{"formula": "In₂NAs", "sg": "P3m1", "xc": "AM05", "remark": "doubtful: it includes the strain energy of another functional's geometry", "ΔEf [eV per atom]": 0.16}
{"formula": "VW₂Ge₆", "sg": "C2/m", "xc": "MACE-MPA-0 (machine-learned potential)", "ΔEf [eV per atom]": -0.05}
{"formula": "Mo3S4Te2", "sg": "Cm", "xc": "PBE+D3(BJ)", "ΔEf [eV per atom]": -0.74}
{"formula": "HfZr₃Mn₈", "sg": "P3m1", "xc": "SevenNet-0 (machine-learned potential)", "ΔEf [eV per atom]": -0.22}
{"formula": "YScInN₃", "sg": "Imm2", "xc": "r²SCAN+D3(BJ)-ATM", "ΔEf [eV per atom]": -1.37}
{"formula": "VMoN₂", "sg": "P-3m1", "xc": "LDA", "remark": "doubtful: it includes the strain energy of another functional's geometry", "ΔEf [eV per atom]": -1.39}
{"formula": "Al₃GaP₂As₂", "sg": "Fmm2", "xc": "LDA", "ΔEf [eV per atom]": -0.51}
{"formula": "Bi₄S₃Te₃", "sg": "Cm", "case": "free-standing 2D crystal, number of layers: 1", "xc": "PET-MAD-S 1.6+D3(BJ) (machine-learned potential)", "ΔEf [eV per atom]": -0.30}
{"formula": "Li₂TaNbO₆", "sg": "R3", "xc": "GGA-PBEsol", "ΔEf [eV per atom]": -2.70}
{"formula": "La2Y2N3F3", "sg": "Pm", "xc": "SevenNet-l3i5 (machine-learned potential)", "ΔEf [eV per atom]": -2.54}
{"formula": "Hf₂SeS₃", "sg": "P-3m1", "xc": "GGA-PBEsol", "remark": "doubtful: it includes the strain energy of another functional's geometry", "ΔEf [eV per atom]": -1.53}
{"formula": "GaTeCl", "sg": "Pnnm", "case": "free-standing 2D crystal, number of layers: 1", "xc": "r²SCAN+D3(BJ)", "ΔEf [eV per atom]": -0.80}
{"formula": "LaBi₃Se₄", "sg": "Pm-3m", "xc": "LDA", "ΔEf [eV per atom]": -0.61}
{"formula": "WTiTe2Se2", "case": "sheet", "xc": "WC", "ΔEf [eV per atom]": -0.51}
{"formula": "GeSi2C2Sn", "sg": "I-4m2", "xc": "GGA-PBE", "ΔEf [eV per atom]": 0.47}
{"formula": "In₂AlGaS₂Se₂", "sg": "Pm", "xc": "PBE+D3(BJ)", "ΔEf [eV per atom]": -0.62}
{"formula": "GeSiO₄", "sg": "P321", "xc": "GGA-PBEsol", "remark": "doubtful: it includes the strain energy of another functional's geometry", "ΔEf [eV per atom]": -2.17}
{"formula": "LaWB₄", "sg": "Cmmm", "xc": "revTPSS", "remark": "doubtful: it includes the strain energy of another functional's geometry", "ΔEf [eV per atom]": -0.50}
{"formula": "In2Hf2O7", "sg": "C2/m", "xc": "SevenNet-l3i5+D3(BJ) (machine-learned potential)", "ΔEf [eV per atom]": -2.56}
{"formula": "GeC₂O₆", "sg": "C222", "xc": "GGA-PBE", "ΔEf [eV per atom]": -0.89}
{"formula": "Li₂AlGaO₄", "sg": "Pc", "xc": "GGA-PBEsol", "ΔEf [eV per atom]": -2.45}
{"formula": "Si₅C₃Ge₂", "sg": "Cm", "xc": "MACE-MPA-0 (machine-learned potential)", "ΔEf [eV per atom]": 0.11}
{"formula": "CdHgCl₄", "sg": "C2/m", "case": "free-standing 2D crystal, number of layers: 1", "xc": "PBE+D3(BJ)", "ΔEf [eV per atom]": -0.91}
{"formula": "InGaAlAs₃", "sg": "P6₃mc", "xc": "GGA-PBEsol", "ΔEf [eV per atom]": -0.28}
{"formula": "Nb3CN2", "sg": "Amm2", "xc": "GGA-PBE", "ΔEf [eV per atom]": -0.88}
{"formula": "Ni₂GeSi", "sg": "Pmc2₁", "xc": "GGA-PBEsol", "ΔEf [eV per atom]": -0.46}
{"formula": "Sn₂Si₄C₃Ge₃", "sg": "Cm", "xc": "r²SCAN", "ΔEf [eV per atom]": 0.38}
{"formula": "InGaAlN3", "sg": "P3m1", "xc": "PET-OMAD-S+D3(BJ) (machine-learned potential)", "ΔEf [eV per atom]": -0.68}
{"formula": "Pb4HfZrSn2O12", "sg": "Amm2", "xc": "TPSS", "remark": "doubtful: it includes the strain energy of another functional's geometry", "ΔEf [eV per atom]": -2.07}
{"formula": "Bi₂Sb₂SeSTe₄", "case": "free-standing 2D crystal", "xc": "r²SCAN+rVV10", "ΔEf [eV per atom]": -0.22}
{"formula": "TaWCN", "sg": "Pmm2", "xc": "r²SCAN", "ΔEf [eV per atom]": -0.65}
{"formula": "HfZrGe₂O₈", "sg": "I-4m2", "xc": "r²SCAN", "remark": "doubtful: it includes the strain energy of another functional's geometry", "ΔEf [eV per atom]": -2.82}